Q: What does WC give for GaLuO3 in #8 (remark: doubtful)?
A: The directional harmonic mean hole mass ⟨1/mh*⟩⁻¹ is 1.211 m0.

Task: estimate the PET-OMAD-S (machine-learned potential) result for Al6As3SbP2 in #8.
Answer: formation energy -0.41 eV/atom

Q: What does PBEsol+D3(BJ) give for a (0 0 1) slab of Mg4ZnO5 in #71 (7.4 Å film)?
A: The computed band-gap energy is 1.53 eV.

Task: estimate the PBE result for anatase hafnium oxide in #141.
Answer: length of lattice vector a 4.006 Å, unit-cell edge length c 10.61 Å, ρ_calc 8.212 g cm⁻³, mean distance to the closest neighbouring atom 2.067 Å and shortest nearest-neighbor distance 2.067 Å
Experiment gives HfO2 (phase not stated) a density of 10.1 g/cm³.

Q: What does PBEsol give for trinickel silicide (Ni3Si) in #123 (under +2% of biaxial strain in the (001) plane)?
A: The length of lattice vector a is 3.530 Å and the unit-cell edge length c is 3.388 Å.

Q: What does PBEsol give for the (010) surface of Ta2WCN2 in Amm2 (13.8 Å film)?
A: The N(E) within ~0.2 eV of EF is 0.450 states/eV per atom.

Task: estimate the TPSS result for LaSc in #51.
Answer: N(E) within ~0.4 eV of EF 1.398 states/eV per atom

Task: estimate the HSE06@PBE result for Cd4MgZnSe2Te4 in #156.
Answer: computed band-gap energy 1.26 eV

Task: estimate the PET-OMAD-S+D3(BJ) (machine-learned potential) result for a 2D form of β-gallium(II) sulfide (1 layer).
Answer: cleavage energy Ecl 0.44 J m-2

Task: estimate the PBE+D3(BJ) result for a 2D form of SbTaSe4 in #8 (1 layer).
Answer: N(E) within ~0.2 eV of EF 0.282 states/eV per atom

Q: What does SevenNet-0 (machine-learned potential) give for a neutral O monovacancy (VO) (site 1 of 3) in ZrTi3O8 in #21 (36-atom cell, from the pure elements)?
A: The formation energy is 3.95 eV.

Q: What does PBE give for a (1 1 0) slab of WMo in #123 (4.5 Å film)?
A: The work function is 4.47 eV.